* hydroxylated α-cristobalite SiO2(101) (single silanols, 4.9 OH/nm²), reaction OH* + phenol → OPh* + H2O (surface group's replacement), cell area 1.63 nm²: HSE06-D3(BJ)//r2SCAN+rVV10 with a ωB97M-V cluster correction (remark: not checked against measurements) adsorption energy before reaction (negative if bound) -1.01 eV, reaction energy (from the separated reactants to the separated products) -0.15 eV, reaction energy (from the separated reactants to the adsorbed products, before desorption) -0.54 eV, desorption energy of the gaseous product 0.39 eV
* dimerized silicon (100)-(2×1) with one Si–H bond per dimer atom, reaction Si-H* + Ti(OMe)4 → Si-Ti(OMe)3* + MeOH (ligand exchange on a hydrogen-ended surface), cell area 1.18 nm²: RPBE//r2SCAN+rVV10 (remark: not checked against measurements) adsorption energy before reaction (negative if bound) 0.50 eV, reaction energy (from the separated reactants to the separated products) 1.20 eV, reaction energy (from the separated reactants to the adsorbed products, before desorption) 1.19 eV, desorption energy of the gaseous product 0.01 eV
* hydroxylated α-Al2O3(0001) surface with 15.3 nm⁻² of bridging OH, reaction O-H* + SnMe(NMe2)3 → O-SnMe(NMe2)2* + HNMe2 (first ligand exchange), cell area 1.37 nm²: rev-vdW-DF2//r2SCAN+rVV10 (remark: not checked against measurements) adsorption energy before reaction (negative if bound) -1.06 eV, reaction energy (from the separated reactants to the separated products, at the best site found) -1.32 eV, reaction energy (from the separated reactants to the adsorbed products, before desorption) -0.39 eV
* Ge(110) with a monolayer of H (one on each outermost Ge atom), etch step (*Ge)(*GeH)2GeF + HF(g) → (*GeH)2GeF2 + *GeH (HF breaking the Ge-Ge back bond), cell area 1.36 nm²: HSE06-D3(BJ)//r2SCAN+rVV10 with a ωB97M-V cluster correction (remark: not checked against measurements) adsorption energy before reaction (negative if bound) -0.38 eV, reaction energy (from the separated reactants to the product) -0.01 eV